Computed values

HfCl4 adsorbed on a full inhibitor layer of phenol (bound by phenol → C6H5O* + ½ H2; 2.7 per nm²), less one molecule per cell, on bare W(110) (1.48 nm² cell, gas at 10 Pa) was studied in transition-state theory on r2SCAN+rVV10 (remark: not checked against measurements; with estimated vibrations), where its log10 θ<sub>eq</sub> of the intact molecule at 250 °C, neglecting reactions equals 0.0.
Within optB88-vdW//r2SCAN+rVV10, the reaction [C4H10O3Si]H* + RuO4 → [C4H10O3Si]ORuO2(OH)* at a full inhibitor layer of butyltrihydroxysilane (bound by Si(nBu)(OH)3 → SiC4H11O3* + ½ H2; 5.1 per nm²) on pristine Ru(0001) (cell footprint 1.57 nm²) (remark: not checked against measurements) is found to have a ΔE<sub>TS</sub> (vs. separated reactants) of 0.54 eV and a ΔE<sub>rxn</sub> (separated reactants → adsorbed products) of -1.48 eV.